Simulation summary

formula  symmetry  theory  result
Y₂WO₆  P2₁2₁2₁, orthorhombic  r²SCAN  electron band mass 11.00 m0
Cs₂NaGdF₆  Fm-3m, cubic  HSE06  computed Eg 8.83 eV
Heusler Rh₂MnGe  Fm-3m, cubic  r²SCAN  real relative permittivity (n² − k²) at 633 nm 5.4; ε″(633 nm) 17
Gd₃Co₃Ga  Cmcm, orthorhombic  r²SCAN  elastic stiffness constant C11 129 GPa; elastic stiffness constant C12 59.9 GPa; elastic stiffness constant C13 59.1 GPa; elastic stiffness constant C22 82.3 GPa; elastic stiffness constant C23 67.3 GPa; elastic stiffness constant C33 103 GPa
Sr₂La₆Cu₃TiO₁₆  Cmmm, orthorhombic  r²SCAN  energy separation to the next valence band of the same spin 0.00 eV
Ti₂CS MAX phase  -  r²SCAN  free-carrier plasma energy without interband screening 2.73 eV; lowest of the three principal unscreened plasma energies 2.44 eV; lowest plasmon excitation energy 9.48 eV; solar-weighted absorptance of an optically thick sample 47 %; visible light transmission (VLT) through a 10 nm film 36 %; spectral width of the hyperbolic regime 0.00 eV
FePd₂Se₂  Ibam, orthorhombic  r²SCAN  elastic stiffness constant C11 136 GPa; elastic stiffness constant C12 63.6 GPa; elastic stiffness constant C13 69.8 GPa; elastic stiffness constant C22 116 GPa; elastic stiffness constant C23 82.8 GPa; elastic stiffness constant C33 178 GPa
La₁₂Ru₆Sn  Im-3, cubic  r²SCAN  heat of formation -0.31 eV atom⁻¹
AuPuO5  P-1  r²SCAN  electron band mass 1.10 m0
HfW₂Mn₉  R-3m, rhombohedral  r²SCAN  mean Bader effective charge QB of Hf 1.51 e; mean Bader effective charge QB of W 0.00 e; mean Bader effective charge QB of Mn -0.17 e
RbK₂TcO₄  I-42m, tetragonal  r²SCAN  heat of formation -1.71 eV atom⁻¹
Tl₄Sm₃DyS₈  R-3m, rhombohedral  r2SCAN+rVV10  volume 26.5 Å³/atom
Ca3Ni6RuB2  R-3m  r²SCAN  interband part of Im ε(ω) at a photon energy of 0.5 eV 65; interband part of Im ε(ω) at a photon energy of 0.75 eV 63; interband part of Im ε(ω) at a photon energy of 1 eV 38; interband part of Im ε(ω) at a photon energy of 1.25 eV 29; interband part of Im ε(ω) at a photon energy of 1.5 eV 24; interband part of Im ε(ω) at a photon energy of 2 eV 15
RbPtH₂Cl₈  P-1, triclinic  r2SCAN+rVV10  Js 0.041 T
Mn₄(P₄O₁₃)(PO₄)(P₂O₇)  P-1, triclinic  r2SCAN+U  B0 73 GPa
Sr2Zn15Al2  R-3m  r²SCAN  B0 74 GPa